First-principles data

LuZr4TiGe4 (P4/m) by HISS+SOC => volume 19.2 Å³ per atom
MnFeSi2 (Fm-3m) by PBEsol => lattice constant a 5.497 Å, density 6.678 g/cm³, mean distance to the nearest neighbour 2.380 Å